DFT results

## In4AlAsSb4 (#160)
MS2 results
calculated band gap: 0.00 eV

## GaAl3P2Sb2 (#115), uniaxial strain ∥ [001]: +1%
DFT-HSE06 results
calculated band gap: 1.44 eV